Computed values

Crystal, Symmetry, Method, Result
BaY5Bi6, "C2/m, monoclinic", r2SCAN+rVV10, Ba-5d N(E_F) per eV per Ba atom 0.15; Y-4d N(E_F) per eV per Y atom 0.14; Bi-6s N(E_F) per eV per Bi atom 0.002; Bi-6p N(E_F) per eV per Bi atom 0.30
SbTe5, "P2/m, monoclinic", r2SCAN+rVV10, Sb-5s N(E_F) per eV per Sb atom 0.13; Sb-5p N(E_F) per eV per Sb atom 0.13; Te-5s N(E_F) per eV per Te atom 0.025; Te-5p N(E_F) per eV per Te atom 0.46
CaMg4In5, "P4/mmm, tetragonal", r²SCAN, Ca-3d N(E_F) per eV per Ca atom 0.29; In-5s N(E_F) per eV per In atom 0.096; In-5p N(E_F) per eV per In atom 0.43
Nb2PdSe4S2, "C2/m, monoclinic", r2SCAN+rVV10, Pd-4d N(E_F) per eV per Pd atom 0.082; Nb-4d N(E_F) per eV per Nb atom 0.43; Se-4p N(E_F) per eV per Se atom 0.084; S-3p N(E_F) per eV per S atom 0.086
SrRh2Al5, "Immm, orthorhombic", r²SCAN, Sr-4d N(E_F) per eV per Sr atom 0.39; Rh-4d N(E_F) per eV per Rh atom 0.41; Al-3p N(E_F) per eV per Al atom 0.36
MgHf2C, "R-3m, rhombohedral", r²SCAN, Hf-5d N(E_F) per eV per Hf atom 0.61; C-2p N(E_F) per eV per C atom 0.12
Zr2NbSn, P4/mmm, r²SCAN, Zr-4d N(E_F) per eV per Zr atom 0.68; Nb-4d N(E_F) per eV per Nb atom 1.13; Sn-5s N(E_F) per eV per Sn atom 0.010; Sn-5p N(E_F) per eV per Sn atom 0.13
NaBi6O4(AsO4)4, P-1, r²SCAN, Bi-6s N(E_F) per eV per Bi atom 0.25; Bi-6p N(E_F) per eV per Bi atom 0.092; As-4s N(E_F) per eV per As atom 0.001; As-4p N(E_F) per eV per As atom 0.012; O-2p N(E_F) per eV per O atom 0.37